Task: estimate the r2SCAN result for KCuSe2 in P4/mbm, #127.
Answer: net magnetization 0.00 μB per atom

Task: estimate the r2SCAN result for LiHf6Zr10O29N in P1, #1.
Answer: net magnetization 0.00 μB per atom

Task: estimate the r2SCAN result for ordered Hf0.5Zr0.5O2 (110) in Cmmm, #65.
Answer: E_surf 1.41 J/m²

Task: estimate the r2SCAN result for TiVC2 in P63/mmc, #194.
Answer: net magnetization 0.15 μB per atom

Q: What does r2SCAN give for Hf12N13 in I4/m, #87?
A: The rigidity modulus is 172 GPa and the Young's modulus is 423 GPa.

Q: What does r2SCAN give for SrNdGaO4 in Pnma?
A: The mean atomic volume is 16.1 Å³/atom.

Task: estimate the r2SCAN result for the (0001) surface of Mg6Zr2C in P-3m1.
Answer: workfunction 3.90 eV

Task: estimate the r²SCAN+rVV10 result for Ca2MgSnTe4 in R-3m.
Answer: net magnetization 0.00 μB per atom

Q: What does HSE06 give for Ca6RhCu3Zn2As6 in P-62m, #189?
A: The mean atomic volume is 20.7 Å³/atom.

Task: estimate the HSE06 result for BeSi4O9 in C2, #5.
Answer: calculated band gap E_g 7.58 eV

Task: estimate the RPBE result for PrNi (010) in Cmcm, #63.
Answer: nitrogen adsorption energy calculated with the RPBE functional -0.64 eV

Q: What does r²SCAN+rVV10 give for Pt3SnBi2 in P63/mmc, #194?
A: The rigidity modulus is 36 GPa and the Young's modulus is 99 GPa.

Q: What does r²SCAN+rVV10 give for KPtGa6 (100) in P4/mmm, #123?
A: The E_surf is 0.92 J/m².

Q: What does r2SCAN give for LiHoSn2Te4 in Cmmm, #65?
A: The density is 6.18 g/cm³ and the formation energy ΔE_cp relative to the most competing phases is 13 meV atom⁻¹.

Task: estimate the r2SCAN result for In2SeS2 in P-3m1, #164.
Answer: net magnetization 0.00 μB per atom

Task: estimate the r2SCAN result for K2TaWO6 in Fm-3m, #225.
Answer: density 7.23 g/cm³, formation energy ΔE_cp relative to the most competing phases 14 meV atom⁻¹, E_coh 6.08 eV per atom and density of states at the Fermi level 0.17 per eV per atom

Task: estimate the r²SCAN+U result for MnTi3O8 in P2/m, #10.
Answer: net magnetization 0.00 μB per atom

Task: estimate the r2SCAN result for Na3GaSiO5 in Pna21, #33.
Answer: self-trapped hole level depth 2.23 eV and energy gain upon hole self-trapping 0.98 eV

Task: estimate the r²SCAN+rVV10 result for NaCl-type BaTe.
Answer: ΔE_f -2.11 eV per atom
Measurements on it find a formation enthalpy of -1.397 eV/atom.

Q: What does r2SCAN give for Mo10As7 in P1, #1 (no spin)?
A: The density is 8.31 g/cm³, the E_coh is 4.64 eV per atom and the density of states at the Fermi level is 0.561 per eV per atom.

Q: What does r²SCAN+rVV10 give for Pt3Ag2Au4 (100) in Cm, #8?
A: The E_surf is 1.54 J/m².

Q: What does r2SCAN give for Pd3Cu2 in P4/mmm, #123?
A: The ΔE_f is -0.09 eV per atom.

Task: estimate the PBEsol result for TiNbMo in P3m1.
Answer: mean atomic volume 16.2 Å³/atom

Q: What does r2SCAN give for ZnTa2O6 (10-11) in P321, #150?
A: The E_surf is 1.07 J/m².